DFT results

GaSe multilayer of 4 layers with stacking sequence AbbA, CaaC, AccA, CaaC, stacking listed bottom to top, anions in uppercase / rev-vdW-DF2 with spin-orbit coupling (remark: not checked against measurements) / share of the conduction band minimum on layer 1 from the bottom 21 % / share of the conduction band minimum on layer 2 from the bottom 29 % / share of the conduction band minimum on layer 3 from the bottom 29 % / share of the conduction band minimum on layer 4 from the bottom 22 %